Calculated properties

## Hf2WB2 (P4/mbm), on the lattice of Ta2WB2
HSE06 results
theoretical band gap: 0.00 eV

## Ba2Bi2O2S3 (C2/m)
PBEsol results
formation energy from the elements: -1.59 eV/atom

## TiSiC2 (P63mc)
PBEsol results
atomic volume: 11.5 Å3/atom

## Au2AgZn (P4/mmm), at 8 GPa
MS-B86bl results
average DOS within approximately ±0.2 eV of the Fermi level: 0.260 states/eV per atom
mean Fermi velocity ⟨vF⟩: 12.08 10⁵ m/s